Calculated properties

[HSE06] hexagonal CuSeCN in P6_3mc, #186: computed smallest direct gap = 3.12 eV